Simulation summary

Formula; Symmetry; System; Method; Remark; Result
rhombohedral Cs6SeI4; R-3c; (10-11) facet; r2SCAN+rVV10; -; γ_surf 0.21 J m-2
tetragonal Al32Ge15SiS16; P-4; -; r2SCANh; -; "computed band gap in the presence of spin-orbit coupling 1.90 eV; mass per unit volume 2.97 g cm⁻³; energy relative to the most stable decomposition products 43 meV per atom"
monoclinic InB3O6; C2; (111) facet; r2SCAN meta-GGA; -; γ_surf 0.59 J m-2
Zn2NiTeO6; C2/c; -; r2SCAN+U; the magnetic order is undecided; "maximum on-site magnetic moment 1.67 μB; magnetization 0.21 T; ferromagnetic stabilization energy relative to the lowest competing magnetic order 0.0 meV per magnetic atom"